Task: estimate the HISS result for NiIn<sub>15</sub>Se<sub>16</sub> (space group No. 156).
Answer: theoretical HOMO-LUMO gap 0.119 eV and maximum spin magnetic moment on a single atom 1.656 μ_B

Q: What does hybrid DFT (HSE06) give for a neutral antimony vacancy defect (site 4 of 4) in AlIn<sub>5</sub>As<sub>2</sub>Sb<sub>4</sub> (space group No. 1) (36-atom supercell)?
A: The theoretical HOMO-LUMO gap is 0.000 eV.

Task: estimate the TPSS result for a neutral native tin interstitial in SnCd<sub>3</sub>Pb<sub>4</sub>Se<sub>8</sub> (space group No. 6) (32-atom supercell) (remark: doubtful: a label or description may not fit the structure that was computed).
Answer: theoretical HOMO-LUMO gap 0.000 eV

Task: estimate the DFT (LDA) result for a boron-on-tin substitution in kesterite CZTSe (substitution level 1/4).
Answer: theoretical HOMO-LUMO gap 0.000 eV

Q: What does TASK give for an aluminum-on-tin substitution in SnZrS<sub>2</sub>Se<sub>2</sub> (space group No. 2) (substitution level 1/4)?
A: The theoretical HOMO-LUMO gap is 0.000 eV.

Task: estimate the SOGGA result for a mercury-on-gallium substitution (site 4 of 5) in Ga<sub>5</sub>InAs<sub>3</sub>Sb<sub>3</sub> (space group No. 1) (substitution level 1/20).
Answer: theoretical HOMO-LUMO gap 0.000 eV

Q: What does r²SCAN+SOC give for a neutral germanium vacancy defect (site 3 of 4) in ordered Sn<sub>0.125</sub>Ge<sub>0.625</sub>Si<sub>0.25</sub> (space group No. 38) (32-atom supercell)?
A: The theoretical HOMO-LUMO gap is 0.000 eV.

Q: What does DD-r²SCANH give for a strontium-on-sodium substitution in NaBTiO<sub>4</sub> (space group No. 82) (substitution level 1/5)?
A: The theoretical HOMO-LUMO gap is 4.379 eV, the net magnetic moment of the simulation cell (spin only) is 1 μ_B and the maximum spin magnetic moment on a single atom is 0.759 μ_B.